Simulation summary

Within r2SCAN meta-GGA, AuAgPt [C2/m] is found to have a permittivity at 633 nm (ε1) of -7.4 and a permittivity at 633 nm (ε2) of 24.
GaZnMg6 [Amm2] was studied in r2SCAN meta-GGA, where its permittivity at 633 nm (ε1) equals -35 and its permittivity at 633 nm (ε2) equals 19.